Computed values

hexagonal CoIr in P-6m2, 1:1 superlattice / r2SCAN (remark: not the ground state) / computed band-gap energy: 0.00 eV
tetragonal CeLaTa2SeS in P4mm, 1:1 superlattice / LDA / mean atomic volume: 23.6 Å³ per atom
trigonal AlBN2 in P3m1 / GW (G₀W₀@PBE) / computed band-gap energy: 5.60 eV
monoclinic SnGe3S2Se2 in Pm / r²SCAN+rVV10 / computed band-gap energy: 0.93 eV